Compound & System & Functional & Remark & Result \\
\hline
SiH2(NHtBu)2 adsorbed on W(110), with half a layer of O in threefold hollows (2×1) & coverage 0.59 per nm², reacted: split into SiC8H21N2 (on O) and H (on W), 1 Si-H bond opened & rev-vdW-DF2 & not checked against measurements; other products may be lower & adsorption energy with surface reaction, referenced to the gas-phase molecule (exothermic negative) -1.93 eV \\
hydroxylated α-cristobalite SiO2(101) (single silanols, 4.9 OH/nm²) & band of the C-H stretch of CH3 bonded to N (one mode per cell) at the reacting site after the step B-O-H* + Hf(NMe2)4 → B-O-Hf(NMe2)3* + HNMe2 (earlier: BCl3 binds at O-H and loses Cl as HCl, then H2O replaces the grafted group's Cl with OH, releasing HCl (twice)), 1.6 nm² supercell & r²SCAN+rVV10 & not checked against measurements; the product may have lower forms & IR band intensity per simulation cell (electric field along the surface normal) 3.5 km/mol \\
perovskite BaTiO3 with 2 Ba replaced by Na and 2 Ti by Ta in a supercell of 8 formula units & stress-free SQS, one configuration, sp. gr. Cm, pseudocubic c ≥ b ≥ a & GGA-PBEsol & the same calculation in PBEsol on the r2SCAN+rVV10 structure missed its lab check & ε_∞ along a 5.81; high-frequency dielectric constant along b 5.81; optical permittivity ε_∞ along c 5.54 \\
alpha-Al2O3 & F-on-O substitution next to a F-on-O substitution, charge +1, spin 1/2, about C2 symmetry, nucleus: O with 4 Al at 1.86 to 2.03 Å, 1.86 Å from the atom with the most spin, mean of 2 alike & r²SCAN on HSE06 geometries & this charge is never the stable one; in a test radical the isotropic part was over 25% off the all-electron value & isotropic ¹⁷O hyperfine constant A_iso -65.2 MHz; uniaxial hyperfine constant b of the oxygen-17 nucleus (A∥ = a + 2b) -4.22 MHz \\